Simulation summary

compound	space group	case	experimental value	theory	remark	work function [eV]
BaCu2P2	I4/mmm	(100) surface, 7.9 Å film	-	r²SCAN+SOC	-	3.7
hexagonal plutonium(III) oxide(10-11)	-	8.5 Å film	-	PBEsol	doubtful	2.3
Zr2PtSi2Ge	-	(100) film, about 8 Å thick (on the ordered crystal's own axes), with Ta for the outermost Ge	-	HSE12	-	4.1
Ta2Ru5As (tantalum ruthenium arsenide)	Pbam	(100) surface, 10.8 Å film	-	PBEsol	-	4.3
Sn4SbP2(10-11)	R-3m	10.5 Å film	-	r2SCAN	-	4.6
BiSbSeTe2	-	Te-site Br (Br_Te) (next to 3 Bi) in a sheet, 25% Br	-	PBEsol	doubtful	4.1
V-Ru-Zn compound V5Ru6Zn	Cmmm	(010) surface, 12.6 Å film	-	r²SCAN+SOC	-	4.9
Hf2CrIn	P4/mmm	(110) surface, 4.6 Å film	-	r2SCAN	doubtful: the cells may be in different spin or electronic states, so their differences needn't come from the stated change	4.3
RhZn2Ga	P63/mmc	(0001) surface, 4.0 Å film	-	LDA	doubtful	4.4
Mg-Y-Cu compound Mg4Y3Cu2	-	(001) thin film, about 8 Å thick (on the ordered crystal's own axes), with Lu for the outermost Y	-	BEEF-vdW	-	3.4
Y3PtIn5	P-62m	(10-10) surface, 12.8 Å film	-	HSE06	-	3.7
Cr-Ir compound CrIr4	I4/m	(001) surface, 3.8 Å film	-	r2SCAN	doubtful	5.2
C40 chromium disilicide(0001)	P6222	8.4 Å film	CrSi2 (P6222): work function = 3.7 eV	r2SCAN	-	4.2
Nb-Rh-Au compound NbRhAu	I4mm	(110) surface, 4.7 Å film	-	r2SCAN	-	4.7
In2CoNiSb2 (indium cobalt nickel antimonide)	-	(11-20) thin film, about 9 Å thick ({110} on the underlying cubic axes), with Ag for the outermost Co	-	optPBE-vdW	doubtful	4.4
Ta3Ge2 (tantalum germanide)	P4/mbm	(100) surface, 10.2 Å film	-	HSE06	-	4.4
YRu4P2	P42/mnm	(001) surface, 3.7 Å film	-	r2SCAN	-	4.2
BaPtBi	P63/mmc	(11-20) surface, 9.4 Å film	-	PBEsol	-	3.6
Mg-Ni-In compound MgNiIn	Pnma	(010) surface, 8.6 Å film	-	r2SCAN	-	4.1
Hf-Fe-Al compound Hf5Fe4Al	P4/mmm	(101) surface, 12.2 Å film	-	r2SCAN	doubtful	3.8
Zr-Pd-Ag compound ZrPdAg	P63/mmc	(11-20) surface, 9.4 Å film	-	r2SCAN	-	4.0
CaAuIn2	Cmcm	(010) surface, 10.8 Å film	-	PBEsol	-	3.2
Sc6BiO12 (scandium bismuth oxide)	R-3	(10-11) surface, 11.9 Å film	-	r2SCAN	-	6.7
Rh-In-Bi compound RhInBi	F-43m	(110) surface, 20.5 Å film	-	r²SCAN+SOC	-	4.4